Calculated properties

tetragonal ordered Ag₆Sn₀.₅Ge₀.₅SO₈ in I4̄m2 was studied in PBEsol+D3(BJ) (remark: doubtful: it includes the strain energy of another functional's geometry), where its formation energy from the elements equals -0.7 eV per atom.